Calculated properties

* amorphous In-Zn-O with In:Zn = 2:1, In atom (bonded to 5 O; 2.63 Å from the defect) at two interstitial H from a split H2 (charge 0; as one H on metal and a hydroxyl; the metals nearest to either H are Zn at 1.7 Å, In at 2.1 Å, In at 2.6 Å, In at 2.8 Å and In at 2.9 Å): LAK on r2SCAN geometries (remark: such values missed their lab check, which had only other elements; a learned potential made the glass) indium-115 quadrupolar coupling C_Q -314 MHz
* amorphous In-Ga-O with In:Ga = 2:1, In atom (neighbours O at 2.11, 2.12, 2.14 and 2.36 Å; H at 1.78 Å; nearest metal Ga at 3.04 Å; 1.78 Å from the defect) at interstitial H (charge -1; as H on metal; nearest metals In at 1.8 Å, In at 2.0 Å, Ga at 2.4 Å, Ga at 3.3 Å and Ga at 3.6 Å): LAK on r2SCAN geometries (remark: such values missed their lab check, which had only other elements; a learned potential made the glass; usually not the lowest form at this charge) indium-115 quadrupolar coupling C_Q -214 MHz, asymmetry parameter of the nuclear quadrupole interaction 0.61
* amorphous In2O3, In atom (bonded to 5 O at 2.07 to 2.37 Å), defect-free, quenched sample 5: r2SCAN with semicore states (remark: such values missed their lab check, which had only other elements; a learned potential made the glass) indium-115 quadrupolar coupling C_Q -219 MHz
* amorphous In-Zn-O with In:Zn = 5:1, In atom (neighbours O at 2.04, 2.08, 2.32, 2.38 and 2.52 Å; H at 1.87 Å; nearest metal In at 3.09 Å; 1.87 Å from the defect) at interstitial H (charge -1; as H on metal; nearest metals In at 1.9 Å, In at 1.9 Å, In at 2.3 Å, In at 3.0 Å and Zn at 3.6 Å): r²SCAN (remark: such values missed their lab check, which had only other elements; a learned potential made the glass; usually not the lowest form at this charge) indium-115 quadrupolar coupling C_Q 281 MHz, asymmetry parameter of the nuclear quadrupole interaction 0.20
* In-Ga-Zn oxide (amorphous, 3:1:1 metal atomic ratio), In atom (with a share of the trapped electrons; neighbours O at 2.16, 2.17, 2.28 and 2.33 Å; nearest metal In at 2.86 Å; 1.6 Å from the defect) at an O vacancy with one H 2.8 Å away (charge -1; as H on metal; the missing O was bonded to 3 In; the metals nearest to the vacant site are In at 1.6 Å, In at 1.8 Å, In at 2.3 Å, In at 3.2 Å and Ga at 3.6 Å): r²SCAN (remark: such values missed their lab check, which had only other elements; a learned potential made the glass; it may ionize in a larger cell; metals trap two of the electrons, and in HSE06 such forms are almost never as stable as charge +1; the sign means little, as η is near 1) indium-115 quadrupolar coupling C_Q 161 MHz, asymmetry parameter of the nuclear quadrupole interaction 0.87
* amorphous In-Ga-O with In:Ga = 3:1, In atom (bonded to 5 O and 1 H; to 5 O without the defect; 1.96 Å from the defect) at an O vacancy holding one H (charge +1; as H on metal; the missing O was bonded to 3 In and 1 Ga; nearest metals Ga at 2.0 Å, In at 2.1 Å, In at 2.2 Å, In at 2.4 Å and In at 3.6 Å): HSE06 on r2SCAN geometries (remark: such values missed their lab check, which had only other elements; a learned potential made the glass; the sign means little, as η is near 1) indium-115 quadrupolar coupling C_Q 227 MHz